trigonal ordered Cd0.5Hg0.5Te (space group #152), Li(Hg) defect, 1 out of 9 by r2SCAN+D3(BJ) → calculated maximum gap around the Fermi energy 1.010 eV, calculated occupied-unoccupied gap 0.000 eV
monoclinic Ti3Ni2Si4 (space group #12), (001)-oriented surface, 20.4 Å thick film by r2SCAN+rVV10 → surface energy 1.91 J/m²
orthorhombic InAl2AsSb2 (space group #44) by DFT-PBEsol (remark: without LO-TO splitting) → highest-frequency Γ mode without LO–TO splitting 344 cm^-1
monoclinic Lu2Ge2O7 (space group #12), Cl(O) defect (site 3 of 3), 1 out of 21 by mTASK → total magnetic moment per cell 1 Bohr magnetons, largest local spin magnetic moment μ_spin 0.390 Bohr magnetons
monoclinic Pb5HgTe6 (space group #12), (010)-oriented surface, 20.3 Å thick film by DFT-HSE06 → E_vac − E_VBM 4.83 eV
monoclinic Zr2TaSe4STe (space group #8) by r2SCAN+D3(BJ) → density 6.209 g/cm^3, ⟨dNN⟩ 2.618 Å, cell parameter a 19.17 Å, b lattice parameter 3.674 Å, unit-cell edge length c 6.372 Å, cell angle beta (conventional cell) 90.41 °
La3Co2Si2N3 (space group I4/mmm), (100) surface, 5.7 Å film by DFT-HSE06 → electronic DOS in a window of about ±0.2 eV centered on the Fermi energy 0.280 states/eV per atom
monoclinic CsKO (space group #12), (001)-oriented surface, 6.8 Å thick film by GAM (remark: doubtful: it includes the strain energy of another functional's geometry) → surface energy 0.12 J/m²
chalcopyrite CuBS2, Ge(Cu) defect, 1 out of 8 by DFT-HSE06 → substitution energy 4.32 eV
Bi2InSb3Te9 (space group P3m1), neutral Te vacancy (site 4 of 9), 45-atom cell, from the pure elements by r2SCAN+D3(BJ) → energy of formation 1.88 eV
powellite (CaMoO4), As(O) defect, 1 out of 16 by DFT-HSE06 → cell parameter a 5.496 Å, unit-cell edge length c 11.85 Å, mean distance between the dopant and the closest atom 2.333 Å, ΔV/V (per-atom volumes) 12.58 %
tetragonal LaCr2Si2C (space group #123), Mn(Cr) defect, 1 out of 8 by DFT-PBEsol (remark: doubtful) → electronic DOS in a window of about ±0.4 eV centered on the Fermi energy 0.699 states/eV per atom, spin polarisation of the electronic states near the Fermi level -2.27 %, total magnetic moment per cell 0.637 Bohr magnetons, largest local spin magnetic moment μ_spin 1.011 Bohr magnetons
V3W5 (space group P4/mmm) by DFT-PBEsol → bulk modulus K 277 GPa
cubic MgRuIrGe (space group #216), neutral Ir(Ru) defect, relative to the pure elements, supercell of 32 atoms by DFT-r2SCAN → energy of formation -0.47 eV
monoclinic Rh7Al3 (space group #12), (100)-oriented surface, 12.8 Å thick film by AM05 → WF 4.50 eV
orthorhombic ordered PbS0.5Se0.5 (space group #47), Sb(Se) defect (site 2 of 2), 1 out of 6 by DFT (LDA) (remark: doubtful: it includes the strain energy of another functional's geometry) → substitution energy 1.78 eV
orthorhombic PbSn2S2Se (space group #36) by DFT-r2SCAN → orientationally averaged effective hole mass (harmonic average) 0.387 m0
triclinic Mg2Ag4Ga2OF13 (space group #1), two dopants in close proximity by DFT-PBEsol (remark: doubtful: the reference from which the result counts may be unsound) → E_int of the pair (< 0 for attraction) 0.304 eV
orthorhombic TaMo5Pt10 (space group #71) by EAM (force field) → bulk modulus K 191 GPa
Ag8Zn2Ga (space group C2/m), (001) surface, 12.2 Å film by SOGGA → calculated E_gap 0.00 eV
triclinic BiSbSTe2 (space group #1), neutral V(Sb) defect (6-fold site), 30 atoms/cell by rev-vdW-DF2 → average outward displacement of the defect's nearest neighbors -0.068 Å, greatest distance moved by any host atom 0.210 Å
orthorhombic TiNi5 (space group #65), (010)-oriented surface, 15.8 Å thick film by MS-PBEl (remark: doubtful: it includes the strain energy of another functional's geometry) → surface energy 2.29 J/m²
orthorhombic Sn4OF6 (space group #19), (010)-oriented surface, 10.7 Å thick film by DFT-PBEsol → surface energy 0.10 J/m²
tetragonal Cd4ZnSeTe4 (space group #119) by DFT-HSE06 → calculated maximum gap around the Fermi energy 1.464 eV, calculated occupied-unoccupied gap 1.464 eV